DFT results

gas-phase reaction AlH2I → AlH2 + I by ωB97M(2)//PBE0-D3(BJ) (remark: not checked against measurements) => ΔH_diss(298 K) of the bond 354.8 kJ mol⁻¹
gas-phase reaction ZrCl3(OtBu) → ZrCl2(OtBu) + Cl by CCSD(T)//PBE0-D3(BJ) (remark: not checked against measurements) => ΔH_diss(298 K) of the bond 482.0 kJ mol⁻¹
the gas-phase reaction GaCpCl2 → GaCpCl + Cl by PBE0-D3(BJ) (remark: not checked against measurements) => ΔH_diss(298 K) of the bond 401.9 kJ mol⁻¹, entropy change of the reaction at 298 K and 1 bar 146 J/(mol K)
gas-phase reaction Co(CO)3 → Co(CO)2 + CO by r2SCAN-D4//PBE0-D3(BJ) (remark: this method missed its lab check) => ΔH_diss(298 K) of the bond 167.8 kJ mol⁻¹
gas-phase reaction WF5(NCO) → WF5 + NCO by PBE0-D3(BJ) (remark: not checked against measurements) => ΔH_diss(298 K) of the bond 363.1 kJ mol⁻¹, entropy change of the reaction at 298 K and 1 bar 195 J/(mol K)
gas-phase reaction InCl2(StBu) → InCl2 + StBu by ωB97M-V//PBE0-D3(BJ) (remark: not checked against measurements) => ΔH_diss(298 K) of the bond 284.2 kJ mol⁻¹, reaction Gibbs energy, Δ_rG, at T = 298 K and p = 1 bar 230 kJ mol⁻¹, reaction Gibbs energy, Δ_rG, at T = 500 K and p = 1 bar 190 kJ mol⁻¹, reaction Gibbs energy, Δ_rG, at T = 700 K and p = 1 bar 150 kJ mol⁻¹
the gas-phase reaction SeMe(NHMe) → SeMe + NHMe by PBE0-D3(BJ) (remark: not checked against measurements) => ΔH_diss(298 K) of the bond 213.8 kJ mol⁻¹, entropy change of the reaction at 298 K and 1 bar 162 J/(mol K)
gas-phase reaction Pd(tfac)2 → Pd(tfac) + tfac, tfac: trifluoroacetylacetonato by CCSD(T)//PBE0-D3(BJ) (remark: not checked against measurements) => ΔH_diss(298 K) of the bond 353.6 kJ mol⁻¹
gas-phase reaction AsMe2(nPr) → AsMe2 + nPr by r2SCAN-D4//PBE0-D3(BJ) => ΔH_diss(298 K) of the bond 237.6 kJ mol⁻¹
gas-phase reaction GaMe2(OCH2CF3) → GaMe2 + OCH2CF3 by ωB97M(2)//PBE0-D3(BJ) (remark: not checked against measurements) => ΔH_diss(298 K) of the bond 427.2 kJ mol⁻¹
the gas-phase reaction Si(allyl)Cl3 → SiCl3 + allyl by ωB97M(2)//PBE0-D3(BJ) (remark: not checked against measurements) => ΔH_diss(298 K) of the bond 331.8 kJ mol⁻¹
gas-phase reaction SnH2(thf) → SnH2 + THF, thf: tetrahydrofuran by CCSD(T)//PBE0-D3(BJ) (remark: not checked against measurements) => ΔH_diss(298 K) of the bond 70.5 kJ mol⁻¹